Calculated properties

La2CoAlO6 (space group R-3, No. 148) (calculated at 300 K) was studied in r2SCAN+U, where its 3rd-order/2nd-order force ratio in percent for thermal displacements with classical statistics equals 13, its 4ph percentage of the scattering rate of heat-carrying modes equals 10 and its Wigner coherence term as a percentage of total κL equals 9.

stumpflite (PtSb) was studied in r²SCAN (remark: without LO-TO splitting), where its highest optical phonon frequency at Γ equals 179 1/cm.

Holes in Sr4MgSi2N6 (space group Fddd) was studied in HSE06 + SOC, where its Seebeck coefficient (1e+18 cm⁻³ doping, 300 K) equals 675 μV/K, its Seebeck coefficient (1e+19 cm⁻³ doping, 300 K) equals 477 μV/K, its Seebeck coefficient (1e+20 cm⁻³ doping, 300 K) equals 278 μV/K and its Seebeck coefficient (1e+21 cm⁻³ doping, 300 K) equals 81 μV/K.

Within HSE06 + SOC, free holes in SrZnSbF (space group P4/nmm, No. 129) is found to have a Seebeck coefficient (1e+18 cm⁻³ doping, 900 K) of -61 μV/K, a Seebeck coefficient (1e+19 cm⁻³ doping, 900 K) of 143 μV/K, a Seebeck coefficient (1e+20 cm⁻³ doping, 900 K) of 249 μV/K and a Seebeck coefficient (1e+21 cm⁻³ doping, 900 K) of 102 μV/K.

Within HSE06 + SOC, free holes in sodium tetrathiostannate (space group P-421c, No. 114) is found to have a Seebeck coefficient (1e+18 cm⁻³ doping, 300 K) of 597 μV/K, a Seebeck coefficient (1e+19 cm⁻³ doping, 300 K) of 400 μV/K, a Seebeck coefficient (1e+20 cm⁻³ doping, 300 K) of 211 μV/K and a Seebeck coefficient (1e+21 cm⁻³ doping, 300 K) of 70 μV/K.

Within r²SCAN, barium hexafluoroplumbate (space group R-3, No. 148) is found to have an E_f of -2.96 eV atom⁻¹.

Sr5(O2)(PO4)3 (space group P63/m, No. 176) (calculated at 300 K) was studied in r²SCAN, where its 3rd-order/2nd-order force ratio in percent for thermal displacements with classical statistics equals 14, its 4ph percentage of the scattering rate of heat-carrying modes equals 16 and its Wigner coherence term as a percentage of total κL equals 32.

ordered CuGa0.5Al0.5SeS (space group C2, No. 5) (calculated at 600 K) was studied in r²SCAN, where its 50% quantile of the κL-weighted phonon frequency distribution equals 33 1/cm and its 90% quantile of the κL-weighted phonon frequency distribution equals 60 1/cm.

Li2ZrTeO6 (space group R3, No. 146) was studied in r²SCAN, where its specific isochoric heat capacity cv at T = 298 K equals 0.561 J g⁻¹ K⁻¹.

Cs2BaThS4 (space group P2/m) (at 300 K) was studied in r2SCAN+rVV10, where its κ_lat equals 1.8 W/m-K, its phonon thermal conductivity of the isotopically pure crystal equals 1.8 W/m-K, its polycrystalline lattice thermal conductivity (100 nm grain size) equals 1.4 W/m-K, its lattice heat diffusivity equals 1.5 mm²/s, its volumetric heat capacity at constant volume equals 1.17 MJ/(m³ K) and its heat-capacity-weighted anharmonic linewidth (% of frequency) equals 1.9.

Y2Ti4O11 (space group C2/c, No. 15) was studied in r²SCAN, where its pressure shift rate of the highest-frequency vibrational mode equals 5.1 cm-1/GPa, its Grueneisen coefficient of the highest-lying vibrational mode equals 0.84 and its B equals 135 GPa.

Within r²SCAN, Mg4P6ON12 (space group I-43m, No. 217) (remark: signs depend on the cell's orientation) is found to have a second-order non-linear optical coefficient d14 of 2.63 pm/V.